First-principles data

DFT-PBEsol run on La2Ni4Si3Ge (Amm2) finished: mean bond length at the Si site for 5-fold coordination = 2.362 Å
DFT-PBE run on CaGaSi₃ (No. 42) finished: mean bond length at the Si site for 5-fold coordination = 2.596 Å